First-principles data

Within PBE0-D3(BJ), the gas-phase reaction MoCp(allyl)(CO)2 + H2 → Mo(allyl)H(CO)2 + CpH (remark: not checked against measurements; the saddle lies below the separated products; oxidative addition wasn't searched) is found to have an enthalpy of activation at 298 K (one step, relative to separated reactants) of 219.2 kJ/mol and an entropy of the transition state relative to the separated reactants at 298 K and 1 bar, single step of -104 J/(mol K).
Butanethiol adsorbed on a-HfO₂ with 6.7 F/nm² (simulation cell cross-section 1.19 nm²) was studied in r²SCAN+rVV10 (remark: includes a rearrangement of the surface; one patch of a glass that a learned potential made; the slab has a lower form), where its change in the cell's dipole moment on adsorption (positive if its positive end points outward) equals 0.40 e Å, its zero-point energy correction to the adsorption energy equals 0.06 eV and its ΔS_ads^harm at 250 °C, 1 bar equals -189 J/(mol K).